interstitial H in amorphous In-Ga-O with an In/Ga atomic ratio of 1/5, number of atoms: 180, sample index: 2 by DD-PBE0 + transition-state theory with r2SCAN prefactors (remark: a learned potential made the glass; the activation energy is too high, to judge by measurements) -> Arrhenius pre-exponential of the diffusivity as log10(D0 in cm²/s), q = +1, T = 100–400 °C -1.8